Calculated properties

Q: What does HSE06 + transition-state theory with r2SCAN prefactors give for interstitial hydrogen in amorphous indium–gallium–tin–zinc oxide, In:Ga:Sn:Zn = 2:1:1:2 (sample #4, 145 atoms) (remark: a learned potential made the glass; the activation energy is too high, to judge by measurements on In-Ga-Zn oxides)?
A: The activation energy of the defect diffusion coefficient, charge +1, 100–400 °C is 1.25 eV and the log10 of the diffusion pre-exponential factor D0 in cm²/s, charge state +1, 100 to 400 °C is -1.5.

Task: estimate the HSE06 (relaxed in HSE06) + transition-state theory with r2SCAN prefactors result for interstitial H in non-crystalline Sn-Zn oxide of metal ratio Sn:Zn = 1:1 (sample #2, 155 atoms) (remark: a learned potential made the glass; the activation energy is too high, to judge by measurements on In-Ga-Zn oxides).
Answer: activation energy of the defect diffusion coefficient, charge +1, 100–400 °C 1.11 eV and log10 of the diffusion pre-exponential factor D0 in cm²/s, charge state +1, 100 to 400 °C -2.1

Q: What does DD-PBE0 + transition-state theory with r2SCAN prefactors give for interstitial H in non-crystalline In-Ge oxide of metal ratio In:Ge = 5:1 (sample #3, 155 atoms) (remark: a learned potential made the glass; the activation energy is too high, to judge by measurements on In-Ga-Zn oxides)?
A: The activation energy of the defect diffusion coefficient, charge +1, 100–400 °C is 1.22 eV and the log10 of the diffusion pre-exponential factor D0 in cm²/s, charge state +1, 100 to 400 °C is -1.0.

Task: estimate the HISS + transition-state theory with r2SCAN prefactors result for interstitial H in non-crystalline In-Ga oxide of metal ratio In:Ga = 1:2 (sample #2, 180 atoms) (remark: a learned potential made the glass; the activation energy is too high, to judge by measurements).
Answer: activation energy of the defect diffusion coefficient, charge +1, 100–400 °C 1.17 eV and log10 of the diffusion pre-exponential factor D0 in cm²/s, charge state +1, 100 to 400 °C -1.3

Q: What does HSE06 + transition-state theory with r2SCAN prefactors give for interstitial H in non-crystalline In-Sn oxide of metal ratio In:Sn = 9:1 (sample-averaged) (remark: a learned potential made the glass; the activation energy is too high, to judge by measurements on In-Ga-Zn oxides)?
A: The activation energy of the defect diffusion coefficient, charge +1, 100–400 °C is 1.16 eV.